DFT results

| Formula | System | Method | Remark | O K-edge absorption threshold (taken at a cross-section of 0.25 Mb) [eV] | O K-edge absorption centroid position in the 528–548 eV window [eV] | Energy of the 1st of 3 peaks in the oxygen K-edge X-ray absorption spectrum [eV] | Absorption peak position E_peak at the O K edge (peak 2 of 3) [eV] | Energy of the 3rd of 3 absorption maxima at the oxygen K edge [eV] |
|---|---|---|---|---|---|---|---|---|
| amorphous phase of InGaZnO4 (3 K/ps quench) | O atom (neighbours Zn at 1.97 Å (which has 4 O), In at 2.08 Å (5 O), In at 2.17 Å (6 O)), defect-free, quenched sample 1, 1 eV broadening, energy scale calibrated to ZnO's measured peak | LAK with a full core hole on r²SCAN geometries | such values missed their lab check; a learned potential made the glass | 530.92 | 538.30 | 533.9 | 538.9 | 546.7 |